Computed values

According to SG4, a (010)-oriented Pt2Cu13 surface [No. 2] (d_slab = 10.7 Å) has a calculated E_g of 0.00 eV.
According to r²SCAN+SOC, Cs2CaZn2S4 [No. 12] has a calculated E_g of 3.08 eV.
At the HSE level, SrPd2Bi [No. 59] shows a calculated E_g of 0.00 eV.
At the HSE level, a (10-10)-cut slab of WCr2 (~8 Å thick, outermost Cr replaced by Mo) shows a calculated E_g of 0.00 eV.
At the HISS level, a (100)-oriented NiSeO3 surface [No. 62] (d_slab = 8.8 Å) (remark: not the ground state) shows a calculated E_g of 4.42 eV.
According to HISS, a (10-10)-oriented ordered In0.5Ga0.5O surface [No. 166] (d_slab = 3.5 Å) has a calculated E_g of 0.00 eV.
At the HSE level, a (001)-oriented Pd8Al surface [No. 139] (d_slab = 5.8 Å) shows a calculated E_g of 0.00 eV.
According to rVV10, a sheet of Pt3TiTeSe7 [Cm] (2 layers) has a calculated E_g of 0.00 eV.
At the HSEsol level, Sn5Te6 [No. 12] shows a calculated E_g of 0.00 eV.
According to GGA-PBEsol, a (100)-oriented MgInAl surface [No. 129] (d_slab = 7.7 Å) has a calculated E_g of 0.00 eV.
According to HISS, a (10-10)-oriented Ti2Ni3Cu3 surface [No. 155] (d_slab = 7.8 Å) has a calculated E_g of 0.00 eV.
At the rev-vdW-DF2 level, LiTl [No. 221] shows a calculated E_g of 0.00 eV.